Computed values

We ran MACE-MPA-0 (machine-learned potential) on Ba3PbTa2O9 (space group P-3m1) and found that its bulk modulus is 110 GPa.
When Li2FeO2 (space group Immm) is calculated with MACE-MPA-0 (machine-learned potential) (remark: doubtful: it relaxed to a cell whose proportions differ from the given one's by over 8%), the Hill shear modulus is 41.35 GPa, the polycrystalline Young's modulus (Hill) is 105.4 GPa, the νH is 0.274, the aggregate compressional wave velocity VP is 6.538 km/s, the transverse wave speed cT in a polycrystalline solid is 3.647 km/s and the Debye temperature derived from elastic moduli is 545.8 K.